Computed values

* Ni2Si in Pnma: PBEsol density of states within about 0.4 eV of the Fermi level 0.419 states/eV per atom
* cesium cobalt arsenide CsCo₂As₂ in I4/mmm, Cu(Co) defect, 1/10 substitution: PBEsol density of states within about 0.4 eV of the Fermi level 0.622 states/eV per atom
* HfTiV2O8 in P1: PBE density of states within about 0.4 eV of the Fermi level 0.323 states/eV per atom, spin polarisation near the Fermi level 96.05 %, largest spin moment on one atom 0.986 μB
* Hf₆ZrC₄N₃ in R3m: PBEsol density of states within about 0.4 eV of the Fermi level 0.205 states/eV per atom
* RuCoAl₄ intermetallic in I4/mmm: r2SCAN density of states within about 0.4 eV of the Fermi level 0.362 states/eV per atom, highest zone-centre vibration of the computed cell 462.7 cm⁻¹
* SnSi₃C₂Ge₂ in R3m, Bi(Sn) defect, 1/4 substitution: PBE+D3 density of states within about 0.4 eV of the Fermi level 0.188 states/eV per atom
* tetragonal Fe₂As in P4/nmm, Ge(As) defect, 25% Ge-doped: r2SCAN density of states within about 0.4 eV of the Fermi level 0.598 states/eV per atom, spin polarisation near the Fermi level -38.31 %, net spin moment of the cell 21.79 μB, largest spin moment on one atom 2.915 μB
* TlIn intermetallic in R3̄m, Pb(In) defect, 1/16 substitution: PBE density of states within about 0.4 eV of the Fermi level 0.557 states/eV per atom
* Rh3IrO8 in C2/m: PBE density of states within about 0.4 eV of the Fermi level 0.551 states/eV per atom
* lithium iron phosphide LiFeP in P4/nmm, Mo(Fe) defect, 1/8 substitution: PBE density of states within about 0.4 eV of the Fermi level 0.528 states/eV per atom, spin polarisation near the Fermi level -16.81 %, net spin moment of the cell 2.47 μB, largest spin moment on one atom 0.590 μB
* scandium vanadium telluride ScVTe₁₀ in Amm2: LDA density of states within about 0.4 eV of the Fermi level 0.386 states/eV per atom, spin polarisation near the Fermi level 26.73 %, largest spin moment on one atom 0.885 μB
* Ti₂GaC MAX phase in P6₃/mmc: PBEsol density of states within about 0.4 eV of the Fermi level 0.382 states/eV per atom